First-principles data

the study of adsorption in HSE06+D4 (starting from r2SCAN's structures) predicts that a (010)-oriented surface of monoclinic wolframite scandium niobate has a HSE06-D4 adsorption energy of OH of 2.001 eV.

the study of adsorption in HSE06+D4 (starting from r2SCAN's structures) predicts that a (11-21)-oriented surface of Ti2Ge (P-62m) has a HSE06-D4 adsorption energy of OH of -3.09 eV, an energy change on chlorine adsorption using the HSE06 hybrid functional with Grimme's D4 dispersion of -3.40 eV and an E_ads(Cl) − E_ads(OH) (HSE06+D4) of -0.31 eV.

the study of adsorption in HSE06+D4 (starting from r2SCAN's structures) gives a (102)-oriented surface of NaBi2FeO6 (P21) (slab: large) a HSE06-D4 adsorption energy of OH of 1.25 eV.